Calculated properties

crystal, case, functional, remark, IR intensity per cell from the dynamic dipole normal to the surface [km/mol]
hydroxyl-terminated α-Al2O3(0001) (15.3 μ-OH/nm²), "band of the O-H stretch of hydrogen-bonded OH bonded to two Al (the lower in wavenumber of 2 such; 2 modes per cell) at the reacting site before the step O-SiMe3* + TiCl4 → O-TiCl3* + SiMe3Cl (earlier: SiMe3(NMe2) binds at O-H and loses NMe2 as HNMe2), in-plane cell area of 1.4 nm²", GGA-PBEsol, not checked against measurements, 2.5